GGA-PBEsol run on HfTiV2O8 (#6) finished: average bond length from Ti to its 5 closest atoms = 1.894 Å, average bond length from Hf to its 5 closest atoms = 1.999 Å